Relaxed structures from a DFT study of Cl substituting for Al at the coincidence interface of Al3Sc(111) with N-terminated wurtzite AlN(000-1)

They can include metastable forms and reference structures, such as a clean host or a free molecule. Learned potentials proposed many of the starting structures, and made any amorphous part.

A periodic cell (Al132ClN52Sc27), relaxed in r2SCAN with the first 42 atoms held:
212
Lattice="11.5584 0 0 -5.7792 10.0099 0 0.4357 -1.8215 26.6868" pbc="T T T"
Al 9.463 2.091 21.524
N 1.896 -0.734 21.646
N 5.02 0.044 21.645
N 8.093 0.797 21.587
N -0.288 1.554 21.588
N 5.932 3.157 21.632
N -2.54 3.924 21.591
N 0.586 4.606 21.641
N 3.678 5.422 21.628
N -1.651 6.96 21.646
N 4.521 8.515 21.634
N 2.839 2.342 21.706
N 6.767 6.238 21.708
N 1.432 7.695 21.701
Al 0.093 -0.245 22.242
Al 3.24 0.523 22.241
Al 6.345 1.363 22.238
Al 4.173 3.673 22.249
Al -1.172 5.153 22.244
Al 1.919 5.875 22.246
Al 4.947 6.727 22.242
Al -3.413 7.491 22.241
Al -0.34 8.261 22.237
Al 8.54 -0.987 22.253
Al 1.031 2.829 22.266
Al 7.252 4.425 22.26
Al 2.216 -0.417 24.783
Al 5.123 -0.433 24.786
Al 5.075 4.538 24.823
Al 2.209 4.629 24.821
Al -2.12 7.066 24.789
Al 3.72 7.064 24.816
Al 8.05 -0.421 24.884
Al 10.939 -0.405 24.853
Al 6.552 2.018 24.858
Al 0.74 2.106 24.886
Sc 3.612 2.074 24.883
Al 7.989 4.525 24.888
Al -0.712 4.599 24.859
Sc 6.587 7.032 24.88
Sc 0.801 7.121 24.885
Sc 9.444 2.069 24.973
Al 3.228 2.229 0.535
Al 4.667 4.725 0.522
Al 1.764 4.764 0.538
Al 0.32 7.249 0.523
Al 6.098 7.22 0.541
Al -1.122 9.743 0.534
Al 1.805 9.743 0.538
Al 4.681 9.75 0.519
Al -3.998 9.751 0.532
Sc 6.12 2.203 0.577
Al 9.021 2.228 0.577
Sc 0.358 2.262 0.577
Al 7.537 4.724 0.576
Al -1.117 4.762 0.577
Sc 3.223 7.242 0.574
Sc -2.591 7.251 0.579
Al 0.329 0.577 2.911
Sc 3.213 0.574 2.904
Al 6.107 0.572 2.919
Sc 9.001 0.569 2.916
Al -1.118 3.089 2.939
Al 1.774 3.088 2.915
Al 4.661 3.072 2.923
Al 7.548 3.073 2.947
Al -2.572 5.585 2.945
Sc 0.326 5.597 2.917
Al 3.212 5.588 2.921
Sc 6.093 5.579 2.921
Al -4.015 8.082 2.92
Al -1.127 8.089 2.924
Al 1.774 8.088 2.923
Al 4.658 8.078 2.92
Al 1.757 1.427 5.265
Al 4.665 1.426 5.267
Al 7.543 1.418 5.296
Al 10.425 1.415 5.287
Sc 3.209 3.939 5.274
Al 6.09 3.928 5.319
Sc 8.98 3.93 5.337
Al 0.32 3.951 5.288
Al -1.124 6.436 5.301
Al 1.762 6.437 5.292
Al 4.652 6.421 5.307
Al 7.528 6.425 5.302
Al -2.574 8.935 5.295
Sc 0.319 8.937 5.288
Al 3.207 8.93 5.295
Sc 6.092 8.921 5.268
Al 3.185 2.203 7.541
Al 1.772 -0.189 7.64
Al 10.422 -0.219 7.65
Sc 0.293 2.311 7.619
Al 7.525 -0.256 7.675
Al 4.597 -0.218 7.695
Sc 6.104 2.235 7.674
Al 8.957 2.257 7.694
Al 4.648 4.739 7.75
Al -1.133 4.78 7.692
Al 1.794 4.773 7.675
Al 7.511 4.752 7.736
Sc -2.621 7.241 7.669
Al 0.291 7.27 7.665
Sc 3.207 7.27 7.669
Al 6.088 7.313 7.69
Al 0.374 0.711 9.884
Al 1.738 3.115 9.945
Al -1.3 8.138 9.946
Al 1.741 8.022 10.043
Al 4.651 8.214 10.03
Al -4.06 8.397 10.015
Al 6.012 0.328 10.061
Sc 8.887 0.59 10.102
Al -1.211 3.134 10.051
Al 7.51 3.111 10.087
Al -2.555 5.582 10.15
Sc 0.336 5.554 10.089
Al 3.299 5.597 10.072
Sc 6.193 5.767 10.124
Cl 3.816 2.014 10.444
Sc 3.217 0.233 12.082
Sc 4.364 3.792 12.114
Sc 0.078 -0.535 12.305
Al 0.649 2.732 12.338
Al -3.297 7.316 12.325
Sc 0.027 8.376 12.307
Al 6.56 1.527 12.423
Al 7.404 4.364 12.445
Al -1.262 4.956 12.438
Al 1.97 6.17 12.431
Al 4.777 6.679 12.43
Al 9.37 2.229 12.472
Al 2.987 8.852 12.455
N 3.25 0.516 14.203
N 4.13 3.615 14.241
N 0.989 2.842 14.26
N -3.419 7.428 14.277
N 0.135 -0.255 14.39
N 6.415 1.291 14.359
N 9.466 2.064 14.407
N 7.254 4.403 14.374
N -1.195 5.155 14.359
N 1.907 5.917 14.361
N 5.019 6.681 14.372
N -0.297 8.243 14.364
N 2.808 9.013 14.409
Al 1.932 -0.766 14.825
Al 5.028 0.037 14.829
Al 2.799 2.321 14.758
Al 5.907 3.104 14.818
Al 0.585 4.639 14.845
Al 3.681 5.388 14.85
Al -1.63 6.957 14.848
Al 8.159 0.781 14.923
Al -0.317 1.541 14.879
Al -2.531 3.87 14.891
Al 6.792 6.185 14.859
Al 1.479 7.715 14.889
Al 4.575 8.471 14.898
N 1.934 -0.756 16.736
N 5.013 0.037 16.74
N 2.8 2.323 16.688
N 5.901 3.112 16.737
N 8.144 0.798 16.841
N -0.31 1.566 16.804
N -2.533 3.87 16.817
N 0.584 4.631 16.753
N 3.686 5.4 16.763
N 6.801 6.199 16.761
N -1.65 6.957 16.755
N 1.46 7.714 16.782
N 4.573 8.48 16.794
Al 8.573 -1.027 17.31
Al 0.147 -0.257 17.271
Al 3.242 0.543 17.282
Al 6.334 1.323 17.28
Al 9.475 2.081 17.349
Al 1.05 2.848 17.282
Al 4.124 3.606 17.278
Al 7.224 4.405 17.282
Al -1.184 5.17 17.285
Al 1.91 5.918 17.299
Al 5.02 6.684 17.303
Al -3.42 7.464 17.304
Al -0.318 8.246 17.284
N 8.55 -1.033 19.206
N 0.142 -0.259 19.177
N 3.234 0.547 19.194
N 6.319 1.326 19.181
N 1.067 2.847 19.185
N 4.131 3.615 19.188
N 7.22 4.429 19.187
N -1.178 5.185 19.185
N 1.903 5.92 19.203
N 5.011 6.699 19.207
N -3.427 7.469 19.209
N -0.318 8.252 19.199
N 9.47 2.086 19.341
Al 1.914 -0.748 19.743
Al 5.006 0.033 19.74
Al 8.048 0.732 19.678
Al -0.208 1.532 19.682
Al 5.907 3.131 19.739
Al -2.561 3.99 19.681
Al 0.589 4.632 19.746
Al 3.681 5.412 19.735
Al -1.643 6.972 19.743
Al 4.557 8.492 19.739
Al 2.831 2.339 19.775
Al 6.776 6.217 19.772
Al 1.442 7.698 19.767

A periodic cell (Al132ClN52Sc27), relaxed in r2SCAN with the first 42 atoms held:
212
Lattice="11.5584 0 0 -5.7792 10.0099 0 0.4357 -1.8215 26.6868" pbc="T T T"
Al 9.463 2.091 21.524
N 1.896 -0.734 21.646
N 5.02 0.044 21.645
N 8.093 0.797 21.587
N -0.288 1.554 21.588
N 5.932 3.157 21.632
N -2.54 3.924 21.591
N 0.586 4.606 21.641
N 3.678 5.422 21.628
N -1.651 6.96 21.646
N 4.521 8.515 21.634
N 2.839 2.342 21.706
N 6.767 6.238 21.708
N 1.432 7.695 21.701
Al 0.093 -0.245 22.242
Al 3.24 0.523 22.241
Al 6.345 1.363 22.238
Al 4.173 3.673 22.249
Al -1.172 5.153 22.244
Al 1.919 5.875 22.246
Al 4.947 6.727 22.242
Al -3.413 7.491 22.241
Al -0.34 8.261 22.237
Al 8.54 -0.987 22.253
Al 1.031 2.829 22.266
Al 7.252 4.425 22.26
Al 2.216 -0.417 24.783
Al 5.123 -0.433 24.786
Al 5.075 4.538 24.823
Al 2.209 4.629 24.821
Al -2.12 7.066 24.789
Al 3.72 7.064 24.816
Al 8.05 -0.421 24.884
Al 10.939 -0.405 24.853
Al 6.552 2.018 24.858
Al 0.74 2.106 24.886
Sc 3.612 2.074 24.883
Al 7.989 4.525 24.888
Al -0.712 4.599 24.859
Sc 6.587 7.032 24.88
Sc 0.801 7.121 24.885
Sc 9.444 2.069 24.973
Al 3.25 2.219 0.532
Al 4.689 4.714 0.52
Al 1.788 4.751 0.541
Al 0.343 7.237 0.521
Al 6.122 7.209 0.538
Al -3.975 9.741 0.534
Al -1.101 9.732 0.533
Al 1.829 9.731 0.536
Al 4.706 9.739 0.521
Sc 0.381 2.25 0.577
Sc 6.145 2.191 0.574
Al 9.048 2.215 0.574
Al -1.093 4.75 0.577
Al 7.563 4.713 0.577
Sc -2.567 7.24 0.58
Sc 3.246 7.231 0.574
Sc 9.049 0.549 2.915
Al 0.375 0.562 2.924
Sc 3.255 0.561 2.903
Al 6.152 0.55 2.914
Al -1.07 3.064 2.943
Al 1.813 3.066 2.919
Al 4.7 3.057 2.909
Al 7.6 3.054 2.937
Al -2.527 5.567 2.949
Sc 0.37 5.574 2.921
Al 3.253 5.568 2.92
Sc 6.137 5.56 2.916
Al -3.973 8.065 2.918
Al -1.083 8.069 2.922
Al 1.819 8.064 2.92
Al 4.704 8.061 2.921
Al 1.831 1.391 5.293
Al 4.724 1.394 5.264
Al 7.627 1.376 5.285
Al 10.501 1.384 5.301
Al 0.385 3.907 5.3
Sc 3.265 3.901 5.265
Al 6.157 3.904 5.285
Sc 9.058 3.896 5.335
Al -1.057 6.401 5.318
Al 1.82 6.4 5.307
Al 4.715 6.397 5.294
Al 7.601 6.398 5.297
Al -2.511 8.886 5.266
Sc 0.393 8.89 5.271
Al 3.278 8.893 5.29
Sc 6.166 8.893 5.288
Al 4.682 -0.231 7.536
Al 3.314 2.188 7.636
Sc 6.221 2.218 7.615
Al 4.747 4.721 7.647
Al 7.602 -0.315 7.673
Al 10.517 -0.26 7.666
Al 1.877 -0.247 7.697
Al 9.072 2.216 7.689
Sc 0.388 2.275 7.667
Al 1.877 4.707 7.688
Al 7.622 4.749 7.695
Al -1.052 4.754 7.732
Sc -2.528 7.232 7.679
Al 0.369 7.239 7.74
Sc 3.282 7.223 7.667
Al 6.163 7.247 7.676
Al 6.19 0.565 9.938
Al 0.501 0.677 9.942
Al 4.792 2.943 9.877
Al 2.106 2.942 10.017
Al 7.685 3.101 10.047
Al 3.374 5.503 10.027
Al 4.662 8.12 10.048
Sc 9.001 0.557 10.089
Sc 0.486 5.391 10.117
Al -2.473 5.568 10.092
Sc 6.213 5.64 10.101
Al 1.786 7.979 10.06
Al -4.141 8.267 10.062
Al -1.078 3.045 10.151
Cl 4.208 -0.696 10.434
Sc 2.973 0.719 12.078
Sc -0.286 7.978 12.117
Sc 0.046 -0.571 12.319
Al 6.438 1.674 12.339
Al 0.798 2.795 12.341
Sc 3.863 3.824 12.293
Al 9.31 2.227 12.444
Al -1.315 5.039 12.443
Al 1.98 6.164 12.429
Al 4.755 6.626 12.443
Al -3.355 7.192 12.405
Al 2.933 8.849 12.442
Al 7.413 4.398 12.463
N 3.202 0.551 14.199
N -0.341 8.252 14.244
N 6.353 1.34 14.265
N 0.954 2.865 14.299
N -3.49 7.44 14.33
N 8.547 -0.981 14.383
N 0.101 -0.239 14.388
N 9.44 2.077 14.368
N 4.084 3.638 14.368
N 7.217 4.405 14.394
N -1.217 5.153 14.374
N 1.873 5.942 14.371
N 4.988 6.697 14.387
Al 1.9 -0.75 14.829
Al 4.991 0.04 14.761
Al 2.753 2.334 14.818
Al -1.673 6.97 14.817
Al 1.419 7.748 14.844
Al 8.108 0.804 14.872
Al -0.349 1.558 14.874
Al 5.866 3.129 14.854
Al -2.559 3.877 14.89
Al 0.555 4.659 14.864
Al 3.646 5.432 14.897
Al 6.749 6.188 14.89
Al 4.536 8.488 14.896
N 1.908 -0.741 16.739
N 4.994 0.042 16.695
N 2.768 2.327 16.727
N -1.668 6.973 16.736
N 8.108 0.814 16.8
N -0.342 1.577 16.802
N 5.882 3.114 16.758
N -2.555 3.876 16.816
N 0.563 4.646 16.768
N 3.657 5.425 16.795
N 6.771 6.201 16.785
N 1.423 7.735 16.753
N 4.544 8.495 16.791
Al 8.539 -1.011 17.29
Al 0.122 -0.244 17.27
Al 3.226 0.546 17.281
Al 6.308 1.322 17.278
Al 9.445 2.087 17.343
Al 1.017 2.858 17.293
Al 4.099 3.618 17.283
Al 7.206 4.409 17.293
Al -1.207 5.184 17.28
Al 1.878 5.944 17.302
Al 4.997 6.703 17.319
Al -3.441 7.474 17.294
Al -0.343 8.259 17.279
N 8.534 -1.023 19.193
N 0.13 -0.253 19.176
N 3.228 0.548 19.193
N 6.305 1.325 19.178
N 1.049 2.853 19.192
N 4.117 3.623 19.193
N 7.209 4.432 19.195
N -1.195 5.193 19.182
N 1.886 5.935 19.206
N 4.999 6.711 19.217
N -3.437 7.474 19.204
N -0.333 8.259 19.193
N 9.454 2.087 19.336
Al 1.904 -0.745 19.741
Al 4.995 0.036 19.745
Al 8.035 0.737 19.682
Al -0.221 1.536 19.682
Al 5.895 3.134 19.738
Al -2.572 3.993 19.682
Al 0.575 4.641 19.745
Al 3.668 5.421 19.734
Al -1.656 6.977 19.742
Al 4.543 8.501 19.738
Al 2.819 2.343 19.772
Al 6.766 6.223 19.771
Al 1.429 7.708 19.767

A periodic cell (Al132ClN52Sc27), relaxed in r2SCAN with the first 42 atoms held:
212
Lattice="11.5584 0 0 -5.7792 10.0099 0 0.4357 -1.8215 26.6868" pbc="T T T"
Al 9.463 2.091 21.524
N 1.896 -0.734 21.646
N 5.02 0.044 21.645
N 8.093 0.797 21.587
N -0.288 1.554 21.588
N 5.932 3.157 21.632
N -2.54 3.924 21.591
N 0.586 4.606 21.641
N 3.678 5.422 21.628
N -1.651 6.96 21.646
N 4.521 8.515 21.634
N 2.839 2.342 21.706
N 6.767 6.238 21.708
N 1.432 7.695 21.701
Al 0.093 -0.245 22.242
Al 3.24 0.523 22.241
Al 6.345 1.363 22.238
Al 4.173 3.673 22.249
Al -1.172 5.153 22.244
Al 1.919 5.875 22.246
Al 4.947 6.727 22.242
Al -3.413 7.491 22.241
Al -0.34 8.261 22.237
Al 8.54 -0.987 22.253
Al 1.031 2.829 22.266
Al 7.252 4.425 22.26
Al 2.216 -0.417 24.783
Al 5.123 -0.433 24.786
Al 5.075 4.538 24.823
Al 2.209 4.629 24.821
Al -2.12 7.066 24.789
Al 3.72 7.064 24.816
Al 8.05 -0.421 24.884
Al 10.939 -0.405 24.853
Al 6.552 2.018 24.858
Al 0.74 2.106 24.886
Sc 3.612 2.074 24.883
Al 7.989 4.525 24.888
Al -0.712 4.599 24.859
Sc 6.587 7.032 24.88
Sc 0.801 7.121 24.885
Sc 9.444 2.069 24.973
Al 3.229 2.203 0.533
Al 1.766 4.736 0.539
Al 4.668 4.697 0.523
Al 0.323 7.223 0.52
Al 6.099 7.193 0.537
Al -3.995 9.727 0.533
Al -1.119 9.717 0.531
Al 1.806 9.716 0.539
Al 4.683 9.724 0.52
Sc 0.36 2.235 0.577
Sc 6.123 2.176 0.575
Al 9.025 2.2 0.575
Al -1.115 4.733 0.579
Al 7.538 4.697 0.575
Sc -2.589 7.224 0.578
Sc 3.226 7.216 0.574
Al 0.336 0.533 2.921
Sc 3.224 0.53 2.903
Al 6.114 0.526 2.919
Sc 9.008 0.521 2.92
Al -1.108 3.034 2.947
Al 1.779 3.038 2.917
Al 4.665 3.023 2.922
Al 7.555 3.024 2.942
Al -2.568 5.529 2.939
Sc 0.333 5.545 2.915
Al 3.215 5.535 2.922
Sc 6.096 5.528 2.916
Al -4.014 8.036 2.914
Al -1.116 8.04 2.91
Al 1.782 8.038 2.919
Al 4.661 8.032 2.918
Al 4.655 1.345 5.293
Al 7.557 1.339 5.298
Al 10.438 1.342 5.319
Al 1.759 1.359 5.266
Sc 3.206 3.85 5.286
Sc 8.99 3.844 5.336
Al 0.327 3.856 5.295
Al 6.093 3.85 5.299
Al 7.523 6.343 5.288
Al -1.111 6.353 5.285
Al 1.767 6.354 5.294
Al 4.649 6.352 5.289
Al -2.568 8.852 5.265
Sc 0.333 8.857 5.266
Al 3.22 8.861 5.305
Sc 6.09 8.852 5.272
Al 1.824 -0.314 7.541
Al 4.604 -0.341 7.637
Sc -2.602 7.138 7.617
Al 0.303 7.166 7.647
Al 7.506 -0.355 7.689
Al 10.456 -0.313 7.746
Al 3.214 2.123 7.693
Sc 6.143 2.15 7.664
Sc 0.336 2.199 7.675
Al 9.011 2.158 7.732
Al -1.11 4.66 7.694
Al 1.783 4.674 7.674
Al 4.663 4.657 7.664
Al 7.529 4.668 7.69
Sc 3.204 7.181 7.665
Al 6.073 7.207 7.672
Al 4.704 2.847 9.939
Al -4.024 7.989 9.937
Al -1.262 8.012 9.881
Al 5.863 0.33 10.013
Al -2.565 5.422 10.05
Al 3.287 5.538 10.043
Al 1.668 7.961 10.025
Sc 8.794 0.506 10.122
Al -1.127 2.978 10.096
Al 7.541 3.029 10.146
Al 2.036 3.073 10.064
Sc 0.367 5.433 10.1
Sc 6.128 5.556 10.089
Al 4.608 8.101 10.063
Cl 1.669 0.325 10.451
Sc -0.138 -0.109 12.128
Sc 3.523 0.698 12.08
Al 6.423 1.51 12.345
Sc 3.852 3.875 12.306
Al -3.157 7.22 12.322
Sc -0.025 8.379 12.292
Al 9.399 2.238 12.45
Al 0.722 2.925 12.42
Al 7.438 4.448 12.437
Al 1.95 6.209 12.443
Al 4.778 6.675 12.432
Al 2.931 8.847 12.443
Al -1.296 5.009 12.465
N 3.257 0.577 14.2
N -3.415 7.469 14.238
N 0.131 -0.203 14.265
N 6.392 1.359 14.306
N 8.585 -0.963 14.394
N 9.45 2.097 14.382
N 0.999 2.921 14.351
N 4.115 3.659 14.365
N 7.241 4.421 14.357
N -1.198 5.183 14.397
N 1.901 5.961 14.387
N 5.024 6.723 14.364
N -0.299 8.279 14.366
Al 1.921 -0.718 14.761
Al 5.026 0.073 14.822
Al -0.317 1.589 14.843
Al 2.783 2.355 14.824
Al 6.796 6.221 14.841
Al 8.141 0.819 14.892
Al 5.897 3.148 14.85
Al -2.54 3.897 14.891
Al 0.579 4.695 14.896
Al 3.68 5.458 14.896
Al -1.632 6.993 14.852
Al 1.473 7.758 14.891
Al 4.596 8.524 14.85
N 1.921 -0.725 16.694
N 5.014 0.068 16.734
N 2.794 2.343 16.732
N 6.804 6.225 16.747
N 8.132 0.825 16.816
N -0.319 1.585 16.782
N 5.907 3.137 16.757
N -2.538 3.891 16.816
N 0.58 4.671 16.793
N 3.685 5.444 16.793
N -1.656 6.991 16.758
N 1.459 7.748 16.785
N 4.582 8.519 16.761
Al 8.578 -0.996 17.292
Al 0.146 -0.227 17.267
Al 3.236 0.559 17.28
Al 6.333 1.346 17.29
Al 9.469 2.1 17.337
Al 1.036 2.872 17.284
Al 4.123 3.634 17.283
Al 7.226 4.432 17.289
Al -1.194 5.199 17.29
Al 1.906 5.956 17.319
Al 5.027 6.725 17.299
Al -3.427 7.498 17.291
Al -0.318 8.275 17.284
N 8.555 -1.015 19.195
N 0.143 -0.243 19.172
N 3.232 0.554 19.193
N 6.319 1.338 19.185
N 1.058 2.859 19.188
N 4.13 3.632 19.193
N 7.219 4.448 19.191
N -1.187 5.202 19.19
N 1.902 5.941 19.216
N 5.015 6.722 19.204
N -3.43 7.489 19.2
N -0.318 8.267 19.199
N 9.467 2.096 19.335
Al 1.912 -0.735 19.746
Al 5.004 0.044 19.742
Al 8.048 0.743 19.679
Al -0.211 1.545 19.683
Al 5.906 3.145 19.739
Al -2.563 4 19.683
Al 0.584 4.647 19.744
Al 3.683 5.429 19.733
Al -1.647 6.987 19.741
Al 4.558 8.508 19.739
Al 2.827 2.351 19.77
Al 6.777 6.235 19.773
Al 1.443 7.715 19.767

A periodic cell (Al132ClN52Sc27), relaxed in r2SCAN with the first 42 atoms held:
212
Lattice="11.5584 0 0 -5.7792 10.0099 0 0.4357 -1.8215 26.6868" pbc="T T T"
Al 9.463 2.091 21.524
N 1.896 -0.734 21.646
N 5.02 0.044 21.645
N 8.093 0.797 21.587
N -0.288 1.554 21.588
N 5.932 3.157 21.632
N -2.54 3.924 21.591
N 0.586 4.606 21.641
N 3.678 5.422 21.628
N -1.651 6.96 21.646
N 4.521 8.515 21.634
N 2.839 2.342 21.706
N 6.767 6.238 21.708
N 1.432 7.695 21.701
Al 0.093 -0.245 22.242
Al 3.24 0.523 22.241
Al 6.345 1.363 22.238
Al 4.173 3.673 22.249
Al -1.172 5.153 22.244
Al 1.919 5.875 22.246
Al 4.947 6.727 22.242
Al -3.413 7.491 22.241
Al -0.34 8.261 22.237
Al 8.54 -0.987 22.253
Al 1.031 2.829 22.266
Al 7.252 4.425 22.26
Al 2.216 -0.417 24.783
Al 5.123 -0.433 24.786
Al 5.075 4.538 24.823
Al 2.209 4.629 24.821
Al -2.12 7.066 24.789
Al 3.72 7.064 24.816
Al 8.05 -0.421 24.884
Al 10.939 -0.405 24.853
Al 6.552 2.018 24.858
Al 0.74 2.106 24.886
Sc 3.612 2.074 24.883
Al 7.989 4.525 24.888
Al -0.712 4.599 24.859
Sc 6.587 7.032 24.88
Sc 0.801 7.121 24.885
Sc 9.444 2.069 24.973
Al 3.253 2.216 0.534
Al 1.79 4.748 0.536
Al 4.689 4.71 0.516
Al 0.345 7.237 0.515
Al 6.124 7.206 0.533
Al -3.968 9.742 0.528
Al -1.097 9.732 0.532
Al 1.828 9.729 0.53
Al 4.707 9.739 0.512
Sc 0.385 2.247 0.573
Sc 6.146 2.191 0.573
Al 9.049 2.214 0.567
Al -1.089 4.749 0.569
Al 7.563 4.711 0.571
Sc -2.565 7.239 0.574
Sc 3.249 7.229 0.568
Al 0.38 0.562 2.912
Sc 3.268 0.559 2.909
Al 6.159 0.553 2.91
Sc 9.048 0.551 2.893
Al 4.709 3.049 2.918
Al -1.068 3.063 2.933
Al 1.82 3.062 2.914
Al 7.598 3.051 2.937
Sc 6.141 5.546 2.902
Al -2.524 5.555 2.93
Sc 0.372 5.569 2.908
Al 3.258 5.556 2.91
Al -3.968 8.058 2.911
Al -1.079 8.066 2.91
Al 1.821 8.065 2.905
Al 4.704 8.055 2.908
Al 1.841 1.392 5.281
Al 4.739 1.395 5.288
Al 7.639 1.371 5.299
Al 10.508 1.401 5.258
Al 0.393 3.906 5.288
Sc 3.28 3.894 5.281
Al 6.167 3.904 5.313
Sc 9.058 3.888 5.335
Al -1.061 6.393 5.277
Al 1.838 6.39 5.265
Al 4.716 6.387 5.265
Al 7.599 6.385 5.266
Al -2.499 8.892 5.268
Sc 0.4 8.897 5.253
Al 3.274 8.891 5.254
Sc 6.155 8.894 5.266
Al 10.495 -0.195 7.534
Al 6.194 7.19 7.549
Al 1.854 -0.266 7.613
Al 4.683 -0.294 7.611
Sc 0.425 2.284 7.649
Sc -2.543 7.186 7.634
Al 0.402 7.171 7.584
Sc 3.28 7.215 7.641
Al 7.603 -0.324 7.689
Al 3.328 2.167 7.69
Sc 6.235 2.196 7.666
Al 9.093 2.2 7.733
Al -1.058 4.714 7.729
Al 1.888 4.728 7.67
Al 4.742 4.726 7.706
Al 7.62 4.727 7.715
Al -0.97 8.024 9.735
Al 1.12 0.882 9.919
Al 5.949 0.399 9.998
Al 4.862 2.944 9.958
Al 2.237 3.192 10.043
Al 1.724 7.985 10.014
Cl 5.044 8.865 9.971
Sc 8.898 0.516 10.124
Al 7.68 3.112 10.102
Sc 0.443 5.44 10.119
Al 3.386 5.636 10.076
Sc 6.274 5.746 10.132
Al -3.484 8.469 10.113
Al -0.976 2.928 10.164
Al -2.466 5.644 10.209
Sc 3.3 0.744 11.999
Sc -0.049 -0.342 12.242
Al 0.895 2.822 12.341
Sc 3.964 3.946 12.328
Al -3.804 7.199 12.344
Sc -0.044 8.4 12.262
Al 6.358 1.567 12.353
Al 9.285 2.207 12.439
Al 7.411 4.383 12.445
Al -1.227 4.873 12.429
Al 1.918 6.22 12.465
Al 4.802 6.814 12.506
Al 2.904 8.863 12.532
N 3.212 0.557 14.168
N -3.487 7.441 14.24
N 0.098 -0.219 14.342
N 6.346 1.339 14.311
N 0.959 2.871 14.302
N -1.225 5.163 14.34
N -0.358 8.261 14.326
N 9.428 2.072 14.369
N 4.091 3.656 14.386
N 7.218 4.401 14.377
N 1.878 5.939 14.396
N 4.976 6.694 14.443
N 8.533 -0.968 14.463
Al 1.898 -0.734 14.781
Al 4.975 0.059 14.804
Al 2.758 2.337 14.799
Al -1.687 6.968 14.813
Al 8.1 0.814 14.911
Al -0.351 1.571 14.869
Al 5.87 3.13 14.862
Al -2.561 3.877 14.878
Al 0.553 4.662 14.865
Al 3.642 5.44 14.938
Al 6.748 6.184 14.889
Al 1.419 7.742 14.888
Al 4.547 8.508 14.894
N 1.905 -0.743 16.708
N 4.984 0.051 16.723
N 2.767 2.328 16.719
N -1.686 6.969 16.729
N 8.105 0.825 16.83
N -0.343 1.579 16.795
N 5.883 3.123 16.767
N -2.555 3.879 16.807
N 0.552 4.648 16.768
N 3.651 5.426 16.824
N 6.781 6.205 16.778
N 1.418 7.73 16.785
N 4.553 8.506 16.795
Al 8.543 -1.008 17.292
Al 0.125 -0.24 17.271
Al 3.214 0.549 17.283
Al 6.304 1.331 17.293
Al 9.447 2.093 17.349
Al 1.017 2.86 17.288
Al 4.096 3.617 17.289
Al 7.209 4.412 17.297
Al -1.215 5.185 17.283
Al 1.87 5.941 17.319
Al 4.999 6.71 17.315
Al -3.446 7.481 17.299
Al -0.354 8.259 17.279
N 8.535 -1.023 19.196
N 0.132 -0.249 19.175
N 3.219 0.549 19.194
N 6.302 1.328 19.188
N 1.048 2.855 19.189
N 4.116 3.621 19.197
N 7.209 4.436 19.196
N -1.198 5.196 19.183
N 1.881 5.933 19.216
N 5.001 6.713 19.215
N -3.44 7.48 19.205
N -0.34 8.259 19.195
N 9.457 2.092 19.339
Al 1.901 -0.742 19.747
Al 4.99 0.037 19.744
Al 8.035 0.738 19.681
Al -0.219 1.539 19.683
Al 5.894 3.136 19.742
Al -2.573 3.995 19.687
Al 0.572 4.641 19.748
Al 3.668 5.421 19.733
Al -1.658 6.979 19.745
Al 4.543 8.503 19.738
Al 2.817 2.344 19.774
Al 6.765 6.226 19.774
Al 1.426 7.709 19.766
